an isolated system of one neutral sulfur atom and one neutral yttrium atom (lowest electronic state found, relative to the separate atoms) was studied in scalar-relativistic Hartree-Fock (remark: not checked against measurements), where its interaction energy at a separation of 0.2 Å equals 11404.5 eV, its interaction energy at a separation of 0.25 Å equals 6984.6 eV, its interaction energy at a separation of 0.3 Å equals 4560.6 eV, its interaction energy at a separation of 0.35 Å equals 3156.5 eV, its interaction energy at a separation of 0.4 Å equals 2284.4 eV and its interaction energy at a separation of 0.45 Å equals 1662.0 eV. an isolated system of one neutral beryllium atom and one neutral germanium atom (lowest electronic state found, relative to the separate atoms) was studied in scalar-relativistic CCSD(T) (remark: not checked against measurements), where its interaction energy at a separation of 1.4 Å equals 6.007 eV, its interaction energy at a separation of 1.5 Å equals 3.464 eV, its interaction energy at a separation of 1.6 Å equals 1.726 eV and its interaction energy at a separation of 1.8 Å equals -0.219 eV. Within scalar-relativistic MP2, an isolated pair of neutral Ca and Kr atoms (lowest electronic state found, relative to the separate atoms) (remark: not checked against measurements) is found to have an interaction energy at a separation of 1.6 Å of 18.31 eV, an interaction energy at a separation of 1.8 Å of 9.472 eV, an interaction energy at a separation of 2 Å of 4.882 eV, an interaction energy at a separation of 2.2 Å of 2.557 eV, an interaction energy at a separation of 2.4 Å of 1.400 eV and an interaction energy at a separation of 2.6 Å of 0.820 eV. Within scalar-relativistic ωB97M-V, an isolated system of one neutral hafnium atom and one neutral platinum atom (lowest electronic state found, relative to the separate atoms) (remark: not checked against measurements; lacks spin-orbit coupling, which matters here) is found to have an interaction energy at a separation of 1.1 Å of 171.2 eV, an interaction energy at a separation of 1.2 Å of 104.3 eV, an interaction energy at a separation of 1.3 Å of 63.15 eV, an interaction energy at a separation of 1.4 Å of 37.44 eV, an interaction energy at a separation of 1.5 Å of 21.10 eV and an interaction energy at a separation of 1.6 Å of 10.81 eV. Within scalar-relativistic Hartree-Fock, an isolated system of one neutral titanium atom and one neutral lanthanum atom (lowest electronic state found, relative to the separate atoms) (remark: not checked against measurements) is found to have an interaction energy at a separation of 0.3 Å of 7846.2 eV, an interaction energy at a separation of 0.35 Å of 5305.8 eV, an interaction energy at a separation of 0.4 Å of 3748.7 eV, an interaction energy at a separation of 0.45 Å of 2722.2 eV, an interaction energy at a separation of 0.5 Å of 1976.6 eV and an interaction energy at a separation of 0.6 Å of 1074.9 eV. an isolated system of one neutral carbon atom and one neutral niobium atom (lowest electronic state found, relative to the separate atoms) was studied in scalar-relativistic CCSD(T) (remark: not checked against measurements), where its interaction energy at a separation of 0.9 Å equals 60.44 eV, its interaction energy at a separation of 1 Å equals 33.12 eV, its interaction energy at a separation of 1.1 Å equals 16.60 eV, its interaction energy at a separation of 1.2 Å equals 6.826 eV, its interaction energy at a separation of 1.3 Å equals 1.036 eV and its interaction energy at a separation of 1.4 Å equals -2.339 eV. an isolated system of one neutral phosphorus atom and one neutral lutetium atom (lowest electronic state found, relative to the separate atoms) was studied in scalar-relativistic PBE0 (remark: not checked against measurements), where its interaction energy at a separation of 0.25 Å equals 9969.1 eV, its interaction energy at a separation of 0.3 Å equals 6314.8 eV, its interaction energy at a separation of 0.35 Å equals 4211.7 eV, its interaction energy at a separation of 0.4 Å equals 2925.5 eV, its interaction energy at a separation of 0.45 Å equals 2082.8 eV and its interaction energy at a separation of 0.5 Å equals 1502.4 eV. Within scalar-relativistic LDA, an isolated pair of neutral S and Ti atoms (lowest electronic state found, relative to the separate atoms) (remark: not checked against measurements) is found to have an interaction energy at a separation of 0.45 Å of 1033.0 eV, an interaction energy at a separation of 0.5 Å of 772.2 eV, an interaction energy at a separation of 0.6 Å of 461.3 eV, an interaction energy at a separation of 0.7 Å of 293.3 eV, an interaction energy at a separation of 0.8 Å of 182.4 eV and an interaction energy at a separation of 0.9 Å of 109.7 eV. Within scalar-relativistic CCSD(T), an isolated system of one neutral fluorine atom and one neutral lanthanum atom (lowest electronic state found, relative to the separate atoms) (remark: not checked against measurements) is found to have an interaction energy at a separation of 0.6 Å of 551.8 eV, an interaction energy at a separation of 0.7 Å of 337.5 eV, an interaction energy at a separation of 0.8 Å of 201.4 eV, an interaction energy at a separation of 0.9 Å of 117.6 eV, an interaction energy at a separation of 1 Å of 67.88 eV and an interaction energy at a separation of 1.1 Å of 38.64 eV. Within scalar-relativistic MP2, an isolated system of one neutral fluorine atom and one neutral indium atom (lowest electronic state found, relative to the separate atoms) (remark: not checked against measurements) is found to have an interaction energy at a separation of 0.2 Å of 8200.9 eV, an interaction energy at a separation of 0.25 Å of 5051.1 eV, an interaction energy at a separation of 0.3 Å of 3308.4 eV, an interaction energy at a separation of 0.35 Å of 2292.3 eV, an interaction energy at a separation of 0.4 Å of 1652.6 eV and an interaction energy at a separation of 0.45 Å of 1206.8 eV. Within scalar-relativistic CCSD(T), an isolated pair of neutral Ga and Au atoms (lowest electronic state found, relative to the separate atoms) (remark: not checked against measurements) is found to have an interaction energy at a separation of 1.5 Å of 17.36 eV, an interaction energy at a separation of 1.6 Å of 9.601 eV, an interaction energy at a separation of 1.8 Å of 1.426 eV, an interaction energy at a separation of 2 Å of -1.832 eV and an interaction energy at a separation of 2.2 Å of -2.981 eV. Within scalar-relativistic CCSD(T), an isolated system of one neutral helium atom and one neutral antimony atom (lowest electronic state found, relative to the separate atoms) (remark: not checked against measurements) is found to have an interaction energy at a separation of 0.1 Å of 6847.8 eV, an interaction energy at a separation of 0.125 Å of 4729.4 eV, an interaction energy at a separation of 0.15 Å of 3449.7 eV, an interaction energy at a separation of 0.2 Å of 2058.1 eV, an interaction energy at a separation of 0.25 Å of 1332.4 eV and an interaction energy at a separation of 0.3 Å of 893.0 eV. an isolated system of one neutral chromium atom and one neutral platinum atom (lowest electronic state found, relative to the separate atoms) was studied in scalar-relativistic Hartree-Fock (remark: not checked against measurements; lacks spin-orbit coupling, which matters here), where its interaction energy at a separation of 1 Å equals 149.3 eV, its interaction energy at a separation of 1.1 Å equals 92.89 eV, its interaction energy at a separation of 1.2 Å equals 58.88 eV, its interaction energy at a separation of 1.3 Å equals 38.11 eV, its interaction energy at a separation of 1.4 Å equals 25.16 eV and its interaction energy at a separation of 1.5 Å equals 16.58 eV. an isolated system of one neutral scandium atom and one neutral arsenic atom (lowest electronic state found, relative to the separate atoms) was studied in scalar-relativistic PBE0 (remark: not checked against measurements), where its interaction energy at a separation of 2 Å equals -1.487 eV and its interaction energy at a separation of 2.2 Å equals -2.309 eV. an isolated system of one neutral manganese atom and one neutral niobium atom (lowest electronic state found, relative to the separate atoms) was studied in scalar-relativistic ωB97M-V (remark: not checked against measurements), where its interaction energy at a separation of 0.25 Å equals 10463.8 eV, its interaction energy at a separation of 0.3 Å equals 6893.9 eV, its interaction energy at a separation of 0.35 Å equals 4586.5 eV, its interaction energy at a separation of 0.4 Å equals 3189.8 eV, its interaction energy at a separation of 0.45 Å equals 2289.0 eV and its interaction energy at a separation of 0.5 Å equals 1673.2 eV. Within scalar-relativistic Hartree-Fock, an isolated pair of neutral S and Re atoms (lowest electronic state found, relative to the separate atoms) (remark: not checked against measurements; lacks spin-orbit coupling, which matters here) is found to have an interaction energy at a separation of 1 Å of 131.4 eV, an interaction energy at a separation of 1.1 Å of 84.42 eV, an interaction energy at a separation of 1.2 Å of 54.77 eV, an interaction energy at a separation of 1.3 Å of 34.72 eV, an interaction energy at a separation of 1.4 Å of 21.81 eV and an interaction energy at a separation of 1.5 Å of 13.31 eV. an isolated system of one neutral neon atom and one neutral antimony atom (lowest electronic state found, relative to the separate atoms) was studied in scalar-relativistic Hartree-Fock (remark: not checked against measurements), where its interaction energy at a separation of 0.5 Å equals 1005.9 eV, its interaction energy at a separation of 0.6 Å equals 573.5 eV, its interaction energy at a separation of 0.7 Å equals 350.7 eV, its interaction energy at a separation of 0.8 Å equals 226.3 eV, its interaction energy at a separation of 0.9 Å equals 146.7 eV and its interaction energy at a separation of 1 Å equals 92.15 eV. an isolated system of one neutral antimony atom and one neutral lead atom (lowest electronic state found, relative to the separate atoms) was studied in scalar-relativistic LDA (remark: not checked against measurements), where its interaction energy at a separation of 0.4 Å equals 8968.9 eV, its interaction energy at a separation of 0.45 Å equals 6296.7 eV, its interaction energy at a separation of 0.5 Å equals 4578.7 eV, its interaction energy at a separation of 0.6 Å equals 2580.5 eV, its interaction energy at a separation of 0.7 Å equals 1499.8 eV and its interaction energy at a separation of 0.8 Å equals 906.9 eV. an isolated system of one neutral nickel atom and one neutral bismuth atom (lowest electronic state found, relative to the separate atoms) was studied in scalar-relativistic r²SCAN (remark: not checked against measurements; lacks spin-orbit coupling, which matters here), where its interaction energy at a separation of 1.6 Å equals 11.23 eV, its interaction energy at a separation of 1.8 Å equals 2.920 eV, its interaction energy at a separation of 2 Å equals -0.326 eV and its interaction energy at a separation of 2.2 Å equals -1.637 eV. Within scalar-relativistic Hartree-Fock, an isolated pair of neutral Cd and Bi atoms (lowest electronic state found, relative to the separate atoms) (remark: not checked against measurements; lacks spin-orbit coupling, which matters here) is found to have an interaction energy at a separation of 1.2 Å of 150.7 eV, an interaction energy at a separation of 1.3 Å of 98.85 eV, an interaction energy at a separation of 1.4 Å of 65.37 eV, an interaction energy at a separation of 1.5 Å of 43.63 eV, an interaction energy at a separation of 1.6 Å of 29.46 eV and an interaction energy at a separation of 1.8 Å of 13.89 eV. Within scalar-relativistic ωB97M-V, an isolated system of one neutral krypton atom and one neutral cadmium atom (lowest electronic state found, relative to the separate atoms) (remark: not checked against measurements) is found to have an interaction energy at a separation of 1.3 Å of 59.24 eV, an interaction energy at a separation of 1.4 Å of 40.70 eV, an interaction energy at a separation of 1.5 Å of 28.25 eV, an interaction energy at a separation of 1.6 Å of 19.77 eV, an interaction energy at a separation of 1.8 Å of 9.941 eV and an interaction energy at a separation of 2 Å of 5.195 eV. Within scalar-relativistic PBE0, an isolated pair of neutral Se and Xe atoms (lowest electronic state found, relative to the separate atoms) (remark: not checked against measurements) is found to have an interaction energy at a separation of 3.5 Å of 0.008 eV. Within scalar-relativistic Hartree-Fock, an isolated pair of neutral He and Be atoms (lowest electronic state found, relative to the separate atoms) (remark: not checked against measurements) is found to have an interaction energy at a separation of 0.6 Å of 24.91 eV, an interaction energy at a separation of 0.7 Å of 14.96 eV, an interaction energy at a separation of 0.8 Å of 9.297 eV, an interaction energy at a separation of 0.9 Å of 6.081 eV, an interaction energy at a separation of 1 Å of 4.263 eV and an interaction energy at a separation of 1.1 Å of 3.245 eV. Within scalar-relativistic CCSD(T), an isolated system of one neutral sodium atom and one neutral cesium atom (lowest electronic state found, relative to the separate atoms) (remark: not checked against measurements; the basis may hold a barely bound electron too tightly) is found to have an interaction energy at a separation of 0.35 Å of 3026.9 eV.